Task: estimate the HSE06 result for LiNbO3-type ZnTiO3 [R3c].
Answer: a 5.081 angstrom, unit-cell parameter c 13.73 angstrom, ρ_calc 5.234 g/cm3, avg. NN distance rNN 1.884 angstrom and average distance d_avg from Ti to the 3 nearest atoms 1.850 angstrom
In the lab, it shows a = 5.095, c = 13.718 Å (LiNbO3 type). In the lab, ZnTiO3 (R-3) shows a density of 5.16 g/cm³.

Q: What does PBEsol give for MgGeP2O8 [C2/m] (+2% uniaxial strain along [001])?
A: The static k value is 9.9.

Q: What does HSE06 give for YRu2Ge2 [I4/mmm, No. 139]?
A: The lowest optical phonon frequency at Γ (imaginary shown as negative) is 112.3 1/cm.

Q: What does HSE06 give for WCrB2 [Amm2]?
A: The volume is 9.2 Å^3/atom.

Q: What does PBEsol give for Sc6Sn2N [Fm-3m, No. 225]?
A: The K0 is 87 GPa.

Task: estimate the MS2 result for HgGa2Se2 [R-3m, No. 166].
Answer: electron band mass 0.18 m₀

Task: estimate the PET-MAD-S 1.6 (machine-learned potential) result for TaRu3Al2 [P4/mmm].
Answer: volume 14.2 Å^3/atom

Task: estimate the LDA result for ScPd4Au [F-43m].
Answer: ΔHf -0.47 eV per atom